1. In₃Ga₂AlP₆ in C2, #5: AM05 electron effective mass m* 0.11 mₑ